DFT results

Zn₈TeSe₇ in F4̄3m
functional: r2SCAN meta-GGA
net magnetic moment μ: 0.00 μ_B/atom

CsCu3Se3 in P63/mcm, (11-21) surface
functional: r2SCAN+rVV10
remark: perhaps lowered by a distortion
surface formation energy: 0.14 J/m²

sodium metavanadate (112̄3) surface in R3̄
functional: r2SCAN+rVV10
surface formation energy: 0.59 J/m²

V₂CoNa₂RbO₈ in P3̄m1, start: r²SCAN
functional: G0W0@r2SCAN
minimum direct gap from r²SCAN-based G₀W₀: 3.04 eV
Eg,dir − Eg (G0W0 on r2SCAN): 0.06 eV

TbB12 in Fm-3m
functional: r2SCAN, quasi-harmonic to first order
average linear CTE at 300 K (r2SCAN): 4.0 10⁻⁶/K
mean αL (r²SCAN, 300–1000 K): 6.5 10⁻⁶/K
thermodynamic Gruneisen parameter γth at T = 300 K from the r2SCAN meta-GGA: 0.98
isochoric temperature derivative of pressure at 300 K from r2SCAN: 2.61 MPa/K
measured: linear thermal expansion coefficient = 3.2 10⁻⁶/K

Sc₄Rh₃Ir intermetallic in Im3̄m, (110) facet
functional: r2SCAN meta-GGA
surface formation energy: 1.88 J/m²

SnSbTe in P4/nmm
functional: r2SCAN+rVV10
spectral width of the hyperbolic region: 0.00 eV
CIELAB chroma: 1
lightness in CIE L*a*b* colour space: 91
a* value: 1
b* (yellowness/blueness): 1
minimum plasma energy over polarizations: 4.64 eV

chalcopyrite BeGeN₂ (102) surface
functional: r2SCAN+rVV10
surface formation energy: 2.68 J/m²

Hf3Se4 in P63/m
functional: r2SCAN meta-GGA
compression modulus: 68 GPa

LiCuF4 in P21/c
functional: r2SCAN meta-GGA
volume: 10.2 Å³/atom

potassium manganese telluride (KMnTe₂) in I4̄m2, (114) facet
functional: r2SCAN meta-GGA
surface formation energy: 0.13 J/m²

cesium yttrium telluride (CsYTe₂) in R3̄m, temperature: 900, bands: hse06, carriers: holes, doping: 19
functional: perturbation theory (r2SCAN)
AMSET input high-frequency relative permittivity: 5.8

Ba6IrPt in R3
functional: r2SCAN meta-GGA
calculated band gap: 0.00 eV

hafnium titanium oxide (Hf₃Ti₇O₂₀) in P2/c
functional: HSE06 hybrid DFT
ΔHf: -3.31 eV per atom

silver copper oxide (AgCu₃O₄) in P4₂/m
functional: r2SCAN+U
Λ50 (r2SCAN+U phonon BTE, 300 K): 65.9 nm
4-phonon to total scattering rate ratio τ_4ph⁻¹/τ_tot⁻¹ for heat-carrying modes (phonon BTE, r2SCAN+U, 300 K): 5.3 %

As₂Te₂Se in R3̄m
functional: r2SCAN+rVV10
modulus of rigidity: 23 GPa
Young's modulus: 57 GPa

CdI2-type SiS2 in P-3m1, (0001) surface
functional: r2SCAN+D4
ionization potential: 6.75 eV

LaBaSbTe in R3m
functional: HSE06 hybrid DFT
calculated minimum direct energy gap: 1.32 eV
mass per unit volume: 5.57 g/cm^3
ΔE vs. competing phases: 84 meV/atom

Zn₃Te₂Se in Cc
functional: r2SCAN+rVV10
modulus of rigidity: 27 GPa
Young's modulus: 69 GPa

Li5CuO3 in Pm, no spin
functional: r2SCAN+U
volume: 8.6 Å³/atom

InTaCN₂F₄ in I4̄m2
functional: HSE06 hybrid DFT
calculated minimum direct energy gap: 3.80 eV
calculated Eg (with SOC): 3.66 eV
mass per unit volume: 3.17 g/cm^3
ΔE vs. competing phases: 93 meV/atom

GaBeNS in Pca2₁
functional: HSE06 hybrid DFT
smallest vertical energy difference, up to 5 eV, between the electron band and the next band near the conduction band edge in HSE06: 0.91 eV

tin monophosphide in R3m
functional: r2SCAN meta-GGA
volume: 27.7 Å³/atom

Mg₆Se₅S in C2/m
functional: r2SCAN meta-GGA
mass per unit volume: 3.98 g/cm^3
ΔE vs. competing phases: 18 meV/atom
cohesive energy: 3.65 eV per atom